Cu₂O (space group Pn-3m), N dopant on an O site next to a Zn dopant on a Cu site (N_{O}–Zn_{Cu}), charge 0, atom: Cu with 1 N at 1.82 Å and 1 O at 1.86 Å, 1.8 Å from the defect
functional: r²SCAN ΔSCF
remark: such values missed their lab check, which had only other elements
binding-energy shift of the Cu 2p photoemission peak from its position in the defect-free material: -0.05 eV
initial-state Cu 2p binding-energy shift with respect to the pristine crystal: 0.04 eV
core-hole screening component of the copper 2p XPS chemical shift vs. the defect-free crystal: -0.09 eV